Computed values

| crystal | case | method | remark | defect-induced Si 2p XPS binding energy shift in the initial-state approximation, averaged over 2 atoms located 3.8 Å from the center of the defect [eV] | defect-induced O 1s XPS binding energy shift in the initial-state approximation, averaged over 2 atoms located 3.8 Å from the center of the defect [eV] | initial-state Si 2p binding energy shift due to the defect, for a single atom 3.9 Å from the defect centre [eV] | defect-induced O 1s XPS binding energy shift in the initial-state approximation, averaged over 2 atoms located 3.9 Å from the center of the defect [eV] | defect-induced Si 2p XPS binding energy shift in the initial-state approximation, averaged over 3 atoms located 4.1 Å from the center of the defect [eV] |
|---|---|---|---|---|---|---|---|---|
| SiO2 on Si(110) | Si dangling bond (backed by three Si, a centre of the Pb family) (charge -1; 0.6 Å into the Si from the interface; nearest its centre are Si at 0.0 Å, Si at 2.3 Å and Si at 2.4 Å) in a stack | PBEsol on HSE06 geometries | atoms' shifts narrowly missed their lab check; one small model of the interface | -0.38 | -0.35 | -0.35 | -0.33 | -0.40 |